Task: estimate the hybrid DFT (HSE06) result for Fe3Pt (space group P2/m, No. 10).
Answer: theoretical E_gap 0.00 eV

Task: estimate the HSE06+D3(BJ) result for C6N6O3 (space group P21/c, No. 14).
Answer: theoretical E_gap 5.21 eV

Task: estimate the hybrid DFT (HSE06) result for CrMn2S6Si (space group R3, No. 146) (on the lattice of Mn2CrGeS6).
Answer: theoretical E_gap 0.00 eV

Task: estimate the hybrid DFT (HSE06) result for Ge2Mo3SiZr3 (space group P-62m, No. 189).
Answer: theoretical E_gap 0.00 eV

Q: What does HSEsol give for Mo2RuTaW2 (space group I4/mmm, No. 139) (on the lattice of TaTiW2Mo2)?
A: The theoretical E_gap is 0.00 eV.

Task: estimate the DFT-PBEsol result for Au4Co4W (space group Cm, No. 8).
Answer: theoretical E_gap 0.00 eV

Q: What does hybrid DFT (HSE06) give for Li2NbS4V (space group P-6m2, No. 187)?
A: The theoretical E_gap is 0.58 eV.

Q: What does DD-PBE0 give for Sc2BiSbSe6 (space group Cm) (remark: doubtful: the k-points may have missed a band edge, or a crossing of bands)?
A: The theoretical E_gap is 1.38 eV.